DFT results

At the r2SCAN on HSE06 geometries level, a Ti dopant on a Sn site in cassiterite (SnO$_2$) (charge +1, spin 1/2, about C2v symmetry) shows a net spin on all the O atoms of 1.05 electrons, a net spin on all the Sn atoms of -0.03 electrons and a net spin on all the Ti atoms of -0.02 electrons.

At the DD-PBE0 on HSE06 geometries level, a vacancy on the O sublattice in wurtzite ZnO in P6$_3$mc (charge +1, spin 1/2, about C3v symmetry) (remark: this charge is never the stable one) shows a net spin on all the O atoms of 0.35 electrons and a net spin on all the Zn atoms of 0.65 electrons.

At the r2SCAN on HSE06 geometries level, a Pt dopant on a Si site in α-quartz SiO$_2$ (charge 0, spin 1, about C2 symmetry) shows a net spin on all the O atoms of 1.00 electrons, a net spin on all the Pt atoms of 0.99 electrons and a net spin on all the Si atoms of 0.01 electrons.

According to r2SCAN on HSE06 geometries, a vacancy of O in rutile TiO2 in P42/mnm (charge 0, spin 1, about C1 symmetry) has a net spin on all the O atoms of 0.03 electrons and a net spin on all the Ti atoms of 1.98 electrons.

According to r2SCAN on HSE06 geometries, a native Zr interstitial in monoclinic ZrO$_2$ in P2$_1$/c (charge -1, spin 1/2, about C1 symmetry) has a net spin on all the O atoms of 0.25 electrons and a net spin on all the Zr atoms of 0.75 electrons.

At the PBEsol on HSE06 geometries level, a vacancy on the Zr sublattice in ZrSiO$_4$ in I4$_1$/amd (charge -3, spin 1/2, about Cs symmetry) (remark: this charge is never the stable one; the state is in doubt) shows a net spin on all the O atoms of 1.02 electrons, a net spin on all the Si atoms of -0.01 electrons and a net spin on all the Zr atoms of -0.01 electrons.

At the r2SCAN on HSE06 geometries level, Pt at a substitutional site neighboring the O interstitial in diamond cubic Si (charge +1, spin 1/2, about Cs symmetry) (remark: probably depends on the cell's size) shows a net spin on all the O atoms of 0.01 electrons, a net spin on all the Pt atoms of 0.14 electrons and a net spin on all the Si atoms of 0.85 electrons.

According to PBEsol on HSE06 geometries, a vacancy on the O sublattice in cubic Y$_2$O$_3$ in Ia$\bar{3}$ (charge -1, spin 1/2, about C1 symmetry) has a net spin on all the O atoms of 0.35 electrons and a net spin on all the Y atoms of 0.65 electrons.